{"compound": "Ti(CH3)Cp adsorbed on Si-terminated C54-TiSi2(111)", "method": "rev-vdW-DF2", "Bader charge on the adsorbate (net) [e]": 0.41, "work function change upon adsorption at one adsorbate per 1.36 nm² [eV]": -0.50, "highest harmonic vibrational frequency of the adsorbate [cm-1]": 3164}
{"compound": "amorphous HfO₂ bearing 6.7 OH per nm², with adsorbed HF", "system": "intact molecule, surface coverage 0.84 nm^-2", "method": "r2SCAN+rVV10", "remark": "partly dissociated, with a bond stretched by over 18%; one small patch, and a learned potential made the glass; at best metastable, as a reacted form is lower in r2SCAN+rVV10", "Bader charge on the adsorbate (net, positive for electron loss) [e]": -0.08, "adsorption-induced change in vacuum level, ΔE_vac [eV]": 0.35}
{"compound": "SiH₄/GaN(101̄0), clean surface", "system": "intact molecule, surface coverage 1.01 nm^-2", "method": "r2SCAN+rVV10", "remark": "at best metastable, as a reacted form is lower in r2SCAN+rVV10", "Bader charge on the adsorbate (net, positive for electron loss) [e]": 0.03, "adsorption-induced change in vacuum level, ΔE_vac [eV]": -0.32}
{"compound": "CH₃CH₂CH₂CH adsorbate on the Al/Ni-terminated NiAl(110) facet", "method": "rev-vdW-DF2", "Bader charge on the adsorbate (net) [e]": -0.89, "work function change upon adsorption at one adsorbate per 0.94 nm² [eV]": -0.43, "highest harmonic vibrational frequency of the adsorbate [cm-1]": 3006}